formula	case	functional	remark	rate of change of the formation energy with equibiaxial tensile strain in (001), charge +1, Fermi level at the top of the valence band [meV/%]	dE_f/dε (uniaxial stress ∥ [100], tensile ε > 0, q = +1, E_F = E_VBM) [meV/%]
monoclinic hafnium oxide	Si_Hf-Si_Hf, global-minimum configuration found for each charge state	r²SCAN	the supercell may bias an open shell's anisotropy; not checked against measurements	136	1